DFT results

At the transition-state theory on r²SCAN+rVV10 level, the reaction [C6H13S]* + HfCp(NMe2)3 → NMe2* + [C6H13S]Hf(C5H5)(NMe2)2 (HfCp(NMe2)3 = (cyclopentadienyl)tris(dimethylamido)hafnium) at a full inhibitor layer of hexanethiol (bound by HexSH + OH* → C6H13S* + H2O; 4.2 per nm²), less one molecule per cell, on a-HfO2 with a surface OH coverage of 6.7 per nm² (1.19 nm² periodic slab, gas held at 10 Pa) (remark: not checked against measurements; from a constrained structure, not a true saddle; one patch of a glass that a learned potential made; with estimated vibrations) shows an Arrhenius activation energy for reaction from the adsorbed state (250 °C) of 1.57 eV, a log10 of the frequency factor for reaction of the adsorbed molecule in s⁻¹ at 250 °C of 8.1, a log k (base 10, k in s⁻¹) for the surface reaction from the adsorbed state at 250 °C of -7.1, a decadic logarithm of the reverse reaction rate constant, k in s⁻¹, at 250 °C of -2.1 and a log10 of the reactive sticking probability at 250 °C of -18.6. At the transition-state theory on rev-vdW-DF2//r²SCAN+rVV10 level, the reaction RuO4 → RuO3* + O* at a full inhibitor layer of 1,2,4-triazole (bound by triazole → C2H2N3* + ½ H2; 5.4 per nm²), less one molecule per cell, on clean Cu(111) (1.48 nm² periodic slab, gas held at 10 Pa) (remark: not checked against measurements; an unconfirmed saddle; the inhibitors move aside, over an unknown barrier; with estimated vibrations) shows an Arrhenius activation energy for reaction from the adsorbed state (250 °C) of 1.06 eV, a log k (base 10, k in s⁻¹) for the surface reaction from the adsorbed state at 250 °C of 3.0, a decadic logarithm of the reverse reaction rate constant, k in s⁻¹, at 250 °C of 10.0 and a log10 of the forward rate per site in s⁻¹ at 250 °C, ignoring the reverse reaction of 3.0. According to transition-state theory on HSE06-D3(BJ)//r²SCAN+rVV10, the reaction N-H* + Ru(C6H6)(chd) → N-Ru(C6H6)(chd·H)* (Ru(C6H6)(chd) = (benzene)(1,3-cyclohexadiene)ruthenium) at a full inhibitor layer of acetic acid (bound by AcOH + NH2* → C2H3O2* + NH3; 4.3 per nm²), less one molecule per cell, on NH2/NH-terminated amorphous Si3N4 (4.3 NH2/nm², 4.3 NH/nm²) (1.16 nm² periodic slab, gas held at 10 Pa) (remark: not checked against measurements; a spectator ligand has slipped on or left its metal; its edge-sharing tetrahedra may be unusually reactive; one patch of a glass that a learned potential made; the slab has a lower form; with estimated vibrations) has an Arrhenius activation energy for reaction from the adsorbed state (250 °C) of 2.15 eV, a log k (base 10, k in s⁻¹) for the surface reaction from the adsorbed state at 250 °C of -7.4, a decadic logarithm of the reverse reaction rate constant, k in s⁻¹, at 250 °C of 6.1 and a log10 of the forward rate per site in s⁻¹ at 250 °C, ignoring the reverse reaction of -14.1. According to transition-state theory on ωB97M-V//r²SCAN+rVV10, the reaction O-H* + HfCpCl3 → O-Hf(C5H5)Cl2* + HCl (HfCpCl3 = trichloro(cyclopentadienyl)hafnium) on a-TiO2 with a surface OH coverage of 4.1 per nm² (1.46 nm² periodic slab, gas held at 10 Pa) (remark: r2SCAN+rVV10 missed its lab check on sticking probabilities; one patch of a glass that a learned potential made; with estimated vibrations) has an Arrhenius activation energy for reaction from the adsorbed state (250 °C) of 0.66 eV, a log k (base 10, k in s⁻¹) for the surface reaction from the adsorbed state at 250 °C of 6.6, a decadic logarithm of the reverse reaction rate constant, k in s⁻¹, at 250 °C of 10.2 and a log10 of the reactive sticking probability at 250 °C of 0.0. According to transition-state theory on rev-vdW-DF2//r²SCAN+rVV10, the reaction Mo(PhEt)2 → C16H19Mo* + H* (by C-H scission; Mo(PhEt)2 = bis(ethylbenzene)molybdenum) at a full inhibitor layer of trimethoxy(propyl)silane (bound by Si(nPr)(OMe)3 → SiC5H13O2* + CH2O* + ½ H2; 2.0 per nm²) on bare Mo(110) (1.54 nm² cell, gas at 10 Pa) (remark: not checked against measurements; an unconfirmed saddle; with estimated vibrations) has an Arrhenius activation energy for reaction from the adsorbed state (250 °C) of 1.09 eV, a log k (base 10, k in s⁻¹) for the surface reaction from the adsorbed state at 250 °C of 2.0, a decadic logarithm of the reverse reaction rate constant, k in s⁻¹, at 250 °C of 2.1 and a log10 of the reactive sticking probability at 250 °C of -10.4. At the transition-state theory on optB88-vdW//r²SCAN+rVV10 level, the reaction O-H* + Hf(OtBu)4 → O-Hf(OtBu)3* + tBuOH (Hf(OtBu)4 = tetrakis(tert-butoxo)hafnium) at a full inhibitor layer of (dimethylamino)trimethylsilane (bound by SiMe3(NMe2) + H* → SiC3H9* + C2H7N; 2.8 per nm²), less one molecule per cell, on a-SiO2 with a surface OH coverage of 4.1 per nm² (1.45 nm² periodic slab, gas held at 10 Pa) (remark: not checked against measurements; one patch of a glass that a learned potential made; the slab has a lower form; with estimated vibrations) shows an Arrhenius activation energy for reaction from the adsorbed state (250 °C) of 0.59 eV, a log k (base 10, k in s⁻¹) for the surface reaction from the adsorbed state at 250 °C of 5.1, a decadic logarithm of the reverse reaction rate constant, k in s⁻¹, at 250 °C of 6.8, an Ea for desorption of the gaseous product (Arrhenius, 250 °C) of 0.67 eV, a base-10 logarithm of the product desorption rate constant in s⁻¹ at 250 °C of 8.9 and a log10 of the reactive sticking probability at 250 °C of -3.5. At the transition-state theory on optB88-vdW//r²SCAN+rVV10 level, the reaction Ru(tmm)(CO)3 → C7H5O3Ru* + H* (by C-H scission; Ru(tmm)(CO)3 = tricarbonyl(trimethylenemethane)ruthenium) at a full inhibitor layer of pivalic acid (bound by tBuCOOH → C5H9O2* + ½ H2; 3.8 per nm²) on clean Ru(0001) (1.57 nm² periodic slab, gas held at 10 Pa) (remark: not checked against measurements; from a constrained structure, not a true saddle; the inhibitors move aside, over an unknown barrier; the top may be a constrained point on the way into the layer; with estimated vibrations) shows an Arrhenius activation energy for reaction from the adsorbed state (250 °C) of 1.96 eV, a log k (base 10, k in s⁻¹) for the surface reaction from the adsorbed state at 250 °C of -6.8, a decadic logarithm of the reverse reaction rate constant, k in s⁻¹, at 250 °C of 2.6 and a log10 of the reactive sticking probability at 250 °C of -18.0. According to transition-state theory on rev-vdW-DF2//r²SCAN+rVV10, the reaction Ru(EtCp)2 → C14H17Ru* + H* (by C-H scission; Ru(EtCp)2 = bis(ethylcyclopentadienyl)ruthenium) at a full inhibitor layer of pyridine (bound by pyridine → C5H4N* + ½ H2; 4.7 per nm²) on bare W(110) (1.48 nm² cell, gas at 10 Pa) (remark: not checked against measurements; the inhibitors move aside, over an unknown barrier; with estimated vibrations) has an Arrhenius activation energy for reaction from the adsorbed state (250 °C) of 1.90 eV, a log k (base 10, k in s⁻¹) for the surface reaction from the adsorbed state at 250 °C of -5.7, a decadic logarithm of the reverse reaction rate constant, k in s⁻¹, at 250 °C of 6.6 and a log10 of the reactive sticking probability at 250 °C of -18.8. At the transition-state theory on r²SCAN+rVV10 level, the reaction O-H* + Ru(PhEt)(Et-chd) → O-Ru(PhEt)(Et-chd·H)* (Ru(PhEt)(Et-chd) = (1-ethyl-1,4-cyclohexadiene)(ethylbenzene)ruthenium) on Cu2O(100) with 5.6 bridging OH per nm² (a model of copper's native oxide) (1.43 nm² cell, gas at 10 Pa) (remark: this method missed its lab check on sticking probabilities; a lower path may exist; crowded by its periodic images) shows an Arrhenius activation energy for reaction from the adsorbed state (250 °C) of 1.61 eV, a log10 of the frequency factor for reaction of the adsorbed molecule in s⁻¹ at 250 °C of 12.6, a log k (base 10, k in s⁻¹) for the surface reaction from the adsorbed state at 250 °C of -3.0 and a log10 of the forward rate per site in s⁻¹ at 250 °C, ignoring the reverse reaction of -6.9. At the transition-state theory on optB88-vdW//r²SCAN+rVV10 level, the reaction MoCl5 → MoCl4* + Cl* at a full inhibitor layer of bis(dimethylamino)dimethylsilane (bound by SiMe2(NMe2)2 → SiC4H12N* + C2H6N*; 1.1 per nm²), less one molecule per cell, on clean TiN(100) (1.78 nm² periodic slab, gas held at 10 Pa) (remark: not checked against measurements; with estimated vibrations) shows an Arrhenius activation energy for reaction from the adsorbed state (400 °C) of 0.81 eV, a log k (base 10, k in s⁻¹) for the surface reaction from the adsorbed state at 400 °C of 7.2, a decadic logarithm of the reverse reaction rate constant, k in s⁻¹, at 400 °C of 4.7 and a log10 of the forward rate per site in s⁻¹ at 400 °C, ignoring the reverse reaction of 4.1. According to transition-state theory on optB88-vdW//r²SCAN+rVV10, the reaction [C3H7O]* + Mo(CO)6 → [C3H7O]Mo(CO)5* + CO at a full inhibitor layer of isopropanol (bound by iPrOH + OH* → C3H7O* + H2O; 3.6 per nm²), less one molecule per cell, on a-Al2O3 with a surface OH coverage of 7.2 per nm² (1.11 nm² periodic slab, gas held at 10 Pa) (remark: not checked against measurements; one patch of a glass that a learned potential made; the slab has a lower form; with estimated vibrations) has an Arrhenius activation energy for reaction from the adsorbed state (250 °C) of 1.35 eV, a log k (base 10, k in s⁻¹) for the surface reaction from the adsorbed state at 250 °C of -0.6, a decadic logarithm of the reverse reaction rate constant, k in s⁻¹, at 250 °C of 9.5 and a log10 of the reactive sticking probability at 250 °C of -10.1. At the transition-state theory on rev-vdW-DF2//r²SCAN+rVV10 level, the reaction O-H* + HfCp(OMe)3 → O-Hf(C5H5)(OMe)2* + MeOH (HfCp(OMe)3 = (cyclopentadienyl)trimethoxohafnium) on a-MoO3 with 4.1 OH/nm² (Mo native oxide model) (1.46 nm² periodic slab, gas held at 10 Pa) (remark: this method missed its lab check on sticking probabilities; an upper limit; from a constrained structure, not a true saddle; includes a rearrangement of the surface; one patch of a glass that a learned potential made; with estimated vibrations) shows an Arrhenius activation energy for reaction from the adsorbed state (250 °C) of 0.77 eV and a log k (base 10, k in s⁻¹) for the surface reaction from the adsorbed state at 250 °C of 6.2. At the transition-state theory on r²SCAN+rVV10 level, the reaction OH* + Hacac → acac* + H2O (Hacac = acetylacetone (enol)) on model of the native oxide film on cobalt, wurtzite CoO(0001) with bridging OH at a surface density of 5.7 nm⁻² (1.40 nm² periodic slab, gas held at 10 Pa) (remark: this method missed its lab check on sticking probabilities) shows an Arrhenius activation energy for reaction from the adsorbed state (250 °C) of 0.10 eV, a log10 of the frequency factor for reaction of the adsorbed molecule in s⁻¹ at 250 °C of 12.7, a log k (base 10, k in s⁻¹) for the surface reaction from the adsorbed state at 250 °C of 11.7, a decadic logarithm of the reverse reaction rate constant, k in s⁻¹, at 250 °C of 4.2 and a log10 of the reactive sticking probability at 250 °C of 0.0. According to transition-state theory on HSE06-D3(BJ)//r²SCAN+rVV10, the reaction Mo(CO)6 → Mo(CO)5* + CO on a-Si2N2O with NH2, OH and NH surface densities of 1.7, 3.4 and 3.4 nm⁻² (1.18 nm² periodic slab, gas held at 10 Pa) (remark: r2SCAN+rVV10 missed its lab check on sticking probabilities; its edge-sharing tetrahedra may be unusually reactive; one patch of a glass that a learned potential made; the slab has a lower form) has an Arrhenius activation energy for reaction from the adsorbed state (250 °C) of 1.21 eV, a log k (base 10, k in s⁻¹) for the surface reaction from the adsorbed state at 250 °C of 1.5, a decadic logarithm of the reverse reaction rate constant, k in s⁻¹, at 250 °C of 8.0 and a log10 of the reactive sticking probability at 250 °C of -9.7.